Calculated properties

Q: What does B3LYP-D4/C-PCM with no outer waters give for aqueous-phase [Cu(C2H4N4)(OH)] (linear, singlet, ligand bound by 1 ring N, protonated at ring N; ligand, in any protonation state: 3-amino-1,2,4-triazole)?
A: The bond length d(Cu–N) to the ligand's ring donor atom is 1.890 Å and the Cu–OH distance is 1.843 Å.

Task: estimate the B3LYP-D4/C-PCM with no outer waters result for the dication [Cu(C3H4N2)(H2O)5]²⁺ in water (octahedral, doublet, ligand bound by 1 ring N, protonated at ring N; ligand, in any protonation state: pyrazole).
Answer: bond length d(Cu–N) to the ligand's ring donor atom 1.966 Å, shortest copper–water bond length 2.015 Å and largest Cu–Ow bond distance 2.359 Å

Task: estimate the B3LYP-D4/C-PCM with no outer waters result for aqueous [Cu(C6H4N3)(H2O)] (linear, singlet, ligand bound by 1 ring N; ligand, in any protonation state: benzotriazole).
Answer: bond length d(Cu–N) to the ligand's ring donor atom 1.868 Å and Cu–OH₂ distance 1.922 Å

Task: estimate the B3LYP-D4/C-PCM with no outer waters result for aqueous-phase [Cu(C7H6N2)(OH)] (linear, singlet, ligand bound by 1 ring N, protonated at ring N; ligand, in any protonation state: benzimidazole).
Answer: bond length d(Cu–N) to the ligand's ring donor atom 1.887 Å and Cu–OH distance 1.844 Å

Task: estimate the B3LYP-D4/C-PCM with no outer waters result for [Cu(C2H3N3)(H2O)2]⁺(aq) (distorted T-shaped, singlet, ligand bound by 1 ring N, protonated at ring N; ligand, in any protonation state: 1,2,4-triazole).
Answer: bond length d(Cu–N) to the ligand's ring donor atom 1.914 Å, shortest copper–water bond length 1.984 Å and largest Cu–Ow bond distance 2.273 Å